First-principles data

When the reaction AlH(acac)* → Al(acac)* + H* on Ir(111) (acac: acetylacetonate) is calculated with harmonic transition-state theory on r²SCAN+rVV10//rev-vdW-DF2 (remark: the same calculation in rev-vdW-DF2 missed its lab check on barriers; a stray imaginary mode, so a lower structure may lie near; no saddle was found on the path), the log10 of the forward rate constant in s⁻¹ (200 °C) is 12.0, the log10 of the forward rate constant in s⁻¹ (300 °C) is 12.3, the log10 of the forward rate constant in s⁻¹ (400 °C) is 12.6 and the log10 of the backward rate constant in s⁻¹ (300 °C, per site at unit coverages) is 13.1.
We ran scalar-relativistic r²SCAN on an isolated neutral Ag–Tl atom pair (lowest-lying state found, unrestricted orbitals) and found that its expectation value of S² (0.9 Å apart) is 2.01, its expectation value of S² (1 Å apart) is 2.01, its expectation value of S² (1.1 Å apart) is 2.02, its expectation value of S² (1.2 Å apart) is 2.01, its expectation value of S² (1.3 Å apart) is 2.04 and its expectation value of S² (1.4 Å apart) is 2.01.
When an O atom (bonded to 2 Ga and 2 Zn at 1.87 to 2.26 Å) in low-density non-crystalline InGaZnO4 (mass density 5.53 g/cm³) (melt-quench model no. 5, without defects) is calculated with r²SCAN with semicore states (remark: such values missed their lab check; a learned potential made the glass), the quadrupole coupling C_Q of ¹⁷O is -3.61 MHz.
When Ru at the Σ13 (510)[001] symmetric tilt grain boundary in bcc Mo (0.76 nm² per solute atom) is calculated with DFT (r2SCAN) (remark: only its sign was checked against measurements), the Rice-Wang change in the work of separation per solute atom (negative if embrittling) (solute at its most stable site on either fracture surface) is -0.32 eV and the change in the work of separation per area (solute at its most stable site on either fracture surface) is -0.07 J/m².
We ran harmonic transition-state theory on rev-vdW-DF2 on formation of NH2* and HCl* from NH3* and Cl* on Al-terminated γ-TiAl(110) (remark: this method missed its lab check on barriers; a lower minimum lies just before the saddle) and found that its log10 of the forward rate constant in s⁻¹ (200 °C, per site at unit coverages) is -1.5, its log10 of the forward rate constant in s⁻¹ (300 °C, per site at unit coverages) is 0.9 and its log10 of the forward rate constant in s⁻¹ (400 °C, per site at unit coverages) is 2.6.
When wurtzite AlN alloyed with La at 16.7% of the cation sites (fully relaxed, single Al40La8N48 SQS) is calculated with DFT (r2SCAN) (remark: the same calculation in r2SCAN+rVV10 missed its lab check), the electromechanical coupling kt² is 3.3 %.
When the etch step (*Si)2(*SiH)Si(OH) + HCl(g) → (*Si)(*SiH)SiCl(OH) + *SiH (HCl breaking the Si-Si back bond) on Si(100)-(2×1), with one OH and one H on each dimer, and every OH on the same side of the row (1.18 nm² cell) is calculated with ωB97M-V//r²SCAN+rVV10 with a CCSD(T) cluster correction (remark: not checked against measurements), the adsorption energy before reaction (negative if bound) is -0.44 eV and the reaction energy (from the separated reactants to the product) is -0.44 eV.
We ran PBE0-D3(BJ) on the gas-phase reaction Sc(MeCp)3 + H2O → Sc(MeCp)2(OH) + MeCpH (remark: not checked against measurements) and found that its reaction enthalpy at 298 K is -38.5 kJ/mol and its reaction entropy at 298 K and 1 bar is 53 J/(mol K).
When Sc-site Ag (AgSc) in ScAl7N8 in Cm (ordered alloy) is calculated with DD-RSH-CAM (remark: the carriers may be the host's own; a charge may not be stable; a further charge may be stable), the highest stable charge is 4 e.
When an O atom (neighbours Ga at 1.86 Å (which has 4 O), Ga at 1.93 Å (3 O), Ga at 1.96 Å (6 O); 3.17 Å from the defect) at interstitial H (charge 0; as a hydroxyl; nearest metals Ga at 2.4 Å, Ga at 2.6 Å, Ga at 2.6 Å, Ga at 3.2 Å and Ga at 3.2 Å) in amorphous Ga2O3 is calculated with DFT (r2SCAN) (remark: a learned potential made the glass; this form is never the stable one in HSE06), the net s spin on the atom (in its PAW sphere) is 0.013 electrons and the net p spin on the atom (in its PAW sphere) is 0.053 electrons.
We ran r²SCAN+rVV10 on polar o-Hf0.5Zr0.5O2 co-doped on the cation sublattice with La (12.5%) and W (6.25%) (fully relaxed, single Hf13Zr13La4W2O64 SQS) and found that its effective coordination number of W is 5.2, its mean bond length of W is 1.907 Å, its effective coordination number of O is 3.1 and its mean bond length of O is 2.123 Å.
We ran optB88-vdW on rev-vdW-DF2 geometries on an ordered monolayer of the phosphonic acid C8H19O3P (R-PO(OH)2 → RPO3H* + H*, R = octyl, H* on a surface anion) on bare m-WO3(001) surface (molecules packed at 3.69 per nm², 2 to a cell) (remark: this kind of calculation missed its lab check; such changes were mostly too negative; protons moved, so the layer isn't quite the equation's product) and found that its change in work function on coating (the step in the vacuum level, with no band bending) is -2.07 eV.
When CuAu3 in Pm-3m (r2SCAN structure) is calculated with LAK + Boltzmann transport with a constant mean free path (remark: not checked against measurements), the transverse orbital magnetoresistance Δρ/ρ (averaged over three axes, with field times mean free path at 100 T nm) is 3.1 %, the transverse orbital magnetoresistance Δρ/ρ (averaged over three axes, with field times mean free path at 1000 T nm) is 56 %, the longitudinal orbital magnetoresistance Δρ/ρ (averaged over three axes, with field times mean free path at 100 T nm) is 0.86 % and the longitudinal orbital magnetoresistance Δρ/ρ (averaged over three axes, with field times mean free path at 1000 T nm) is 15 %.
We ran HSE06 on r²SCAN geometries on an O vacancy (charge +1; the missing O was bonded to 4 Zn; nearest metals Zn at 1.8 Å, Zn at 1.9 Å, Zn at 2.4 Å, Zn at 3.0 Å and Zn at 3.1 Å) in amorphous Ga-Zn oxide (Ga:Zn = 1:5) (remark: not checked against measurements; a learned potential made the glass; this form is never the stable one in HSE06) and found that its standard deviation of the whole ESR pattern from In, Ga and H hyperfine splittings is 0.3 mT, its standard deviation of the whole ESR pattern from In, Ga and H hyperfine splittings (without the nucleus that adds most) is 0.3 mT and its participation ratio of the spin (as a share of a cell of about 150 atoms) is 0.050.
When oxygen vacancy in amorphous indium–gallium oxide (In:Ga atomic ratio 2:1) (site mean) is calculated with HSE06 (relaxed in HSE06) + transition-state theory with r²SCAN prefactors (remark: a learned potential made the glass; not checked against measurements), the log10 of the lowest-barrier hop's rate per second (charge +2, the vacancy moves, at 100 °C) is 5.6, the log10 of the lowest-barrier hop's rate per second (charge +2, the vacancy moves, at 250 °C) is 7.7 and the log10 of the lowest-barrier hop's rate per second (charge +2, the vacancy moves, at 400 °C) is 8.8.
We ran r²SCAN+rVV10 on initially bare Ni(100), after adsorbing 1.0 N per nm² (0.96 nm² cell) (remark: from a provisional projection; its electronic state is in doubt) and found that its mean N-Ni ICOHP (added N bonded to 5 Ni) is -2.94 eV and its mean N-Ni bond order ICOBI (added N bonded to 5 Ni) is 0.41.
When gaseous BH2(CO) (name: carbonyldihydridoboron) is calculated with ωB97X-D3(BJ), the zero-point energy is 0.743 eV, the lowest harmonic wavenumber is 349 cm-1 and the highest harmonic wavenumber is 2739 cm-1.
When an N atom (in C9H24HfN3; bonded to 2 C and Hf, and to Ti of the surface; one of 2 alike) of the adsorbed product of the step Hf(NEtMe)4 → Hf(NEtMe)3* + NEtMe* on clean (100) surface of TiN (adsorption density 0.86 nm⁻²) is calculated with r²SCAN ΔSCF on r²SCAN+rVV10 geometries (remark: not checked against measurements; the product may have lower forms; the hole is probably overscreened in this small cell), the core-level N 1s binding-energy shift (relative to N bonded to 2 C and Hf in gaseous Hf(NEtMe)4, after adding the adsorbate-free surface's work function) is -0.68 eV and the final-state (screening) part of the N 1s shift (relative to N bonded to 2 C and Hf in gaseous Hf(NEtMe)4, after adding the adsorbate-free surface's work function) is -1.84 eV.
When Hf on Ge's site in alpha-quartz GeO2 in P3121 (in its lowest form at each charge) is calculated with DFT (r2SCAN) (remark: not checked against measurements), the relaxation volume (charge 0) is 16.8 Å³, the slope of the formation energy with tensile biaxial strain in the (001) plane (charge 0) is -61 meV/%, the slope of the formation energy with tensile strain under uniaxial stress along [100] (charge 0, minimum over orientations) is -36 meV/% and the slope of the formation energy with tensile strain under uniaxial stress along [100] (charge 0, maximum over orientations) is 9 meV/%.
We ran r²SCAN+rVV10 on a 3-atom ruthenium nucleus on the clean IrO2(110) surface (most stable isomer lying flat on the surface) (remark: the thin slab distorts) and found that its shortest Ru-Ru distance within the cluster is 2.29 Å, its shortest distance to a surface O atom is 1.98 Å, its net Bader charge on the cluster is 1.67 e, its net Hirshfeld spin moment on the cluster is 4.1 μB and its adhesion energy against the free cluster frozen in this shape (positive if bound) is 9.35 eV.
When MoO2Cl2 adsorbed on a full inhibitor layer of pivalic acid (bound by tBuCOOH + OH* → C5H9O2* + H2O; 3.6 per nm²) on amorphous Al2O3 with 7.2×10¹⁴ OH/cm² (lateral cell area: 1.11 nm²) is calculated with r²SCAN+rVV10 (remark: not checked against measurements; one patch of a glass that a learned potential made; the slab has a lower form), the molecular adsorption energy (negative if bound) is -0.33 eV.
When Hf-site Re (ReHf) in monoclinic HfO2 in P21/c (total magnetic moment 3 μB for q = -2 and 2 μB for q = -3, metastable configuration at q = -3) is calculated with HSE06 + one-dimensional multiphonon theory (remark: one charge is never the lowest (negative U); the spin is unsure; depends on where the coupling is taken; such values missed their lab check badly, and real capture can be far faster), the direct multiphonon capture cross-section at 300 K (electron capture at charge -2) is 1.3e-21 cm², the direct multiphonon capture cross-section at 150 K (electron capture at charge -2) is 6.3e-24 cm², the direct multiphonon capture cross-section at 450 K (electron capture at charge -2) is 1.4e-20 cm², the direct multiphonon capture coefficient at 300 K (electron capture at charge -2) is 1.2e-14 cm³/s and the activation energy of the capture cross-section near 300 K (electron capture at charge -2) is 0.17 eV.
We ran PBEsol ΔSCF on r²SCAN+rVV10 geometries on a surface O atom (bonded to H and Si, and to Al of the adsorbate; 0.1 Å below the adsorbate-free surface's top heavy atom) beside the adsorbed product of the step O-AlEt2* + NH3 → O-AlEt(NH2)* + C2H6 (earlier: AlEt3 monomer binds at O-H and loses Et as C2H6) on α-cristobalite SiO2(101) surface with 4.9 single silanol groups per nm² (adsorption density 0.61 nm⁻²) (remark: its lab check passed, but had no case like this; the product may have lower forms) and found that its core-level O 1s binding energy (from the vacuum level of the adsorbate-free surface, calibrated to one measured line) is 539.91 eV and its core-level O 1s binding-energy shift (relative to the substrate's own line) is 1.96 eV.
When N2H4 adsorbed on Ru(0001) precovered with 1.9 acac per nm² (1.59 nm² cell, acac: acetylacetonate) is calculated with RPBE//rev-vdW-DF2 (remark: the same calculation in rev-vdW-DF2 missed its lab check on clean surfaces; the clean surface's cell may differ in width), the change in adsorption energy from the clean surface (positive if weaker) is -0.37 eV.
When O-site C (CO) in m-ZrO2 (charge +1, spin 1/2, on the O site with 3 Zr at a mean 2.09 Å, about C1 symmetry, nucleus: Zr with 6 O at 2.05 to 2.30 Å and 1 C at 2.50 Å, 2.5 Å from the atom with the most spin) is calculated with r²SCAN on HSE06 geometries (remark: this charge is never the stable one; the isotropic part lacks core polarization; in a test radical the isotropic part was over 25% off the all-electron value), the axial ⁹¹Zr hyperfine coupling b (A∥ = a + 2b) is -9.19 MHz.
We ran ωB97M-V/SMD//B3LYP-D4 on Ga–O bond rupture by aqueous H3PO4 attack on gallium silicate modeled as the [Ga(OH)3–OSi(OH)3]⁻ cluster (1 M etchant, 3 more waters treated explicitly, bond from the metal to the incoming group forms first) (remark: this method missed its lab check; the change with temperature is unreliable; the metal has fewer neighbors than in many solids, so may react far more easily than its film; the metal may hold too few waters; ωB97M-V's barriers on metals are below measured ones; forms with a further bridge, which can be much lower, were left out) and found that its Gibbs energy barrier at 80 °C (largest rise from the reactants or any minimum reached first) is 31.3 kJ/mol, its log10 of the Eyring rate per bond in s⁻¹ (80 °C, 1 mol/L of etchant) is 8.2, its Gibbs energy barrier at 160 °C (largest rise from the reactants or any minimum reached first) is 36.7 kJ/mol and its log10 of the Eyring rate per bond in s⁻¹ (160 °C, 1 mol/L of etchant) is 8.5.
When an isolated neutral La–Os atom pair (lowest electronic state found, head-on collision, vs. center-of-mass energy) is calculated with scalar-relativistic LDA (remark: not checked against measurements), the distance of closest approach (at 1000 eV) is 0.763 Å and the distance of closest approach (at 3000 eV) is 0.565 Å.
When tricarbonyl(trimethylenemethane)ruthenium adsorbed on a full inhibitor layer of butanal (bound by butanal → C4H7O* + H*; 3.8 per nm²), less one molecule per cell, on bare C54-phase TiSi2(001) (lateral cell area: 1.57 nm²) is calculated with transition-state theory on r²SCAN+rVV10 (remark: not checked against measurements; the inhibitors move aside, over an unknown barrier; the slab has a lower form; with estimated vibrations), the Arrhenius activation energy of molecular desorption (250 °C) is 0.68 eV, the log10 of the prefactor of molecular desorption in s⁻¹ (250 °C) is 17.6, the log10 of the rate constant of molecular desorption in s⁻¹ (150 °C) is 9.5, the log10 of the rate constant of molecular desorption in s⁻¹ (250 °C) is 11.0 and the log10 of the rate constant of molecular desorption in s⁻¹ (350 °C) is 12.1.
When the Σ39 (752)[-111] symmetric tilt grain boundary in fcc Rh is calculated with LAK + Landauer transport (remark: the same calculation in r2SCAN missed its lab check), the specific resistance is 0.437 fΩ m², the mean electron reflection probability is 50.4 % and the Landauer conductance per area is 1.154 ×10¹⁵ S/m².
When an isolated neutral S–Ca atom pair (lowest state identified, negative values mean the calcium end is negative) is calculated with scalar-relativistic r²SCAN, the dipole moment (0.45 Å apart) is 4.83 D, the dipole moment (0.5 Å apart) is 4.99 D, the dipole moment (0.6 Å apart) is 4.61 D, the dipole moment (0.7 Å apart) is 1.87 D, the dipole moment (0.8 Å apart) is 2.07 D and the dipole moment (0.9 Å apart) is 1.80 D.
We ran DFT (r2SCAN) on Al on Ga's site with added F near the interface of amorphous Al2O3 on amorphous InGaZnO4 (0.4 Å into the amorphous InGaZnO4 from interface 1) (remark: one site in one model; includes a wider rearrangement of the stack; not checked against measurements) and found that its binding energy (positive if bound) relative to interstitial F 6.3 Å into the amorphous InGaZnO4 (Fermi level at the VBM of amorphous InGaZnO4) is 0.30 eV, its binding energy (positive if bound) relative to interstitial F 6.3 Å into the amorphous InGaZnO4 (Fermi level at mid-gap of amorphous InGaZnO4) is -0.10 eV and its binding energy (positive if bound) relative to interstitial F 6.3 Å into the amorphous InGaZnO4 (Fermi level at the CBM of amorphous InGaZnO4) is -0.10 eV.
We ran r²SCAN+rVV10 on wurtzite AlN ((0001) film at +2% biaxial strain, lowest unconstrained path found for polarization reversal in 48 formula units) and found that its volume per cation site (at the transition state) is 21.54 Å³, its c/a ratio (at the transition state) is 1.568 and its calculated band gap (at the transition state) is 4.14 eV.